## Fe in Fm3̄m, No. 225, +3% (110) biaxial strain
DFT (PBE) results
electronic DOS in a window of about ±0.2 eV centered on the Fermi energy: 1.559 states/eV per atom
mean Fermi velocity ⟨v_F⟩: 3.513 10⁵ m/s
spin polarization near E_F: 23.52 %
maximum site-projected spin moment: 1.156 μB
measured: unstrained Fe (fcc, Fm-3m): ordered moment = 0.7 μB (for Fe, metastable fcc phase)

## HfTi₃Si₈ in C222, No. 21, +2% (001) biaxial strain
DFT-LDA results
calculated electronic band gap: 0.00 eV

## GeBi₂S₂Te₂ in R3m, No. 160, pressurized to 1 GPa
rVV10 results
lattice parameter a: 4.176 Å
unit cell dimension c: 39.33 Å
volumetric mass density: 6.792 g cm⁻³
mean nearest-neighbour (NN) spacing: 2.883 Å
minimum distance from Te to its nearest neighbors: 3.114 Å
longest Te–X distance (X = first-shell neighbor): 3.157 Å

## KLaZr₂O₆ in I4̄2m, No. 121, -2.4% (001) biaxial strain
r2SCAN meta-GGA results
harmonic average of the effective mass of holes over crystal directions: 1.332 mₑ
E_strain: 15.81 meV per atom
avg. in-plane stress (+ = tension): -7.542 GPa

## Hf₃SnO₈ in P4̄m2, No. 115, pressurized to 6 GPa
DFT (PBE) results
calculated electronic band gap: 2.79 eV

## Ga₅BAsSb₅ in Pmm2, No. 25
DFT (PBEsol) results
heat of formation: 0.04 eV per atom

## InGaPAs in Pm, No. 6, +1.2% (100) biaxial strain
r2SCAN+D3(BJ) results
calculated direct gap E_g,dir: 0.872 eV

## CdZn₂In₂O₆ in R3m, No. 160
DFT (PBEsol) results
remark: doubtful: it includes the strain energy of another functional's geometry
heat of formation: -1.41 eV per atom

## SnSiC₂ in P6₃mc, No. 186
PET-OMat-S+D3(BJ) (machine-learned potential) results
frequency of the lowest Γ-point optical mode (negative values denote imaginary frequencies): 85.55 cm^-1

## Ga3Al3AsP5 in P1, at 1.5 GPa
DFT (PBE) results
lattice parameter a: 5.511 Å
b: 6.744 Å
unit cell dimension c: 7.791 Å
volumetric mass density: 3.442 g cm⁻³
mean nearest-neighbour (NN) spacing: 2.374 Å
minimum distance from Al to its nearest neighbors: 2.365 Å

## Cd₃Hg₂Te₅ in R3m, No. 160, +2% (100) biaxial strain
DFT (PBE) results
mean atomic volume: 37.4 Å^3/atom

## Cd5SeTe4 in I4/mmm
revTPSS results
electronic DOS in a window of about ±0.2 eV centered on the Fermi energy: 0.404 states/eV per atom

## In₃Ga₂N₅ in R3̄m, No. 166
MACE-MPA-0 (machine-learned potential) results
remark: without LO-TO splitting
highest-frequency Γ mode without LO–TO splitting: 518 cm^-1

## cubic perovskite KNbO₃, -1.2% strain applied along the [111] axis
DFT-LDA results
remark: without LO-TO splitting
highest-frequency Γ mode without LO–TO splitting: 537 cm^-1
measured: unstrained KNbO3 (cubic, Pm-3m): highest zone-centre phonon = 826 cm⁻¹ (710 K, LO3 mode, IR reflectance)

## Cr₂Fe₂C in P4/mmm, No. 123
vdW-DF results
remark: doubtful
heat of formation: 0.19 eV per atom

## In₂GaAs₃ in P3m1, No. 156
PBE+D4 results
mean atomic volume: 26.8 Å^3/atom